Calculated properties

Within r²SCAN, the (211) facet of FePd₈ (space group I4/mmm) is found to have a vacuum work function of 4.7 eV. The (010) facet of In₃SbTe₂ (space group Immm) was studied in RPBE, where its vacuum work function equals 4.3 eV. The (001) facet of LiPdSn₄ (space group I4/mcm) was studied in r²SCAN+rVV10, where its vacuum work function equals 3.4 eV. Within r²SCAN, the (20-1) surface of brezinaite (Cr3S4) (space group C2/m) is found to have a vacuum work function of 4.7 eV. The (100) facet of AcTiO₃ (space group Pm-3m) was studied in r²SCAN+rVV10, where its vacuum work function equals 2.3 eV. Within r²SCAN+rVV10, the (110) facet of Nb₅Te₄ (space group I4/m) is found to have a vacuum work function of 3.9 eV. Within GGA-PBEsol, the (100) surface of InHf6N3 (space group P21/m) is found to have a vacuum work function of 3.9 eV. Within r²SCAN, the (11-26) facet of PrMg₂Ni₈Pd (space group R-3m) is found to have a vacuum work function of 3.9 eV. Within r²SCAN, the (102) facet of TiTaN₃ (space group Pnma) is found to have a vacuum work function of 5.8 eV. The (100) surface of La3ZnN (space group Pnma) was studied in r²SCAN, where its vacuum work function equals 2.3 eV. The (013) facet of Pd₂Tl (space group Pnma) was studied in r²SCAN, where its vacuum work function equals 4.5 eV. Within r²SCAN, the (211) surface of HoCd (space group Pm-3m) is found to have a vacuum work function of 3.4 eV. The (100) facet of Ba₃Ag₄Cd₄ (space group Immm) was studied in r²SCAN, where its vacuum work function equals 3.3 eV. Within r²SCAN, the (131) facet of TiTa₂C₂ (space group C2/c) is found to have a vacuum work function of 3.9 eV. Within r²SCAN, the (021) facet of Ca₃Cu₄ (space group Cmcm) is found to have a vacuum work function of 2.7 eV. The (100) surface of Hf3Zr2Si4 (space group P21/c) was studied in r²SCAN, where its vacuum work function equals 4.9 eV. Within r²SCAN, the (130) facet of Ta₃SiC (space group Cmcm) is found to have a vacuum work function of 4.3 eV. The (10-14) surface of Ti2NbMo2 (space group R-3m) was studied in r²SCAN, where its vacuum work function equals 3.6 eV. Within r²SCAN, the (112) facet of Ta₃Ru₄Cu (space group Pmmm) is found to have a vacuum work function of 4.8 eV. Within r²SCAN, the (331) facet of Os₂NbGa (space group Fm-3m) is found to have a vacuum work function of 4.5 eV. Within r²SCAN, the (231) facet of MnAu₄ (space group I4/m) is found to have a vacuum work function of 4.8 eV. The (0001) surface of Ge3Te4 (space group R-3m) was studied in r²SCAN, where its vacuum work function equals 4.9 eV. The (105) facet of PrNi₂Si₂ (space group I4/mmm) (spin polarization neglected) was studied in r²SCAN, where its vacuum work function equals 3.6 eV. Within r²SCAN, the (11-20) facet of WAl₅ (space group P6₃22) is found to have a vacuum work function of 4.2 eV.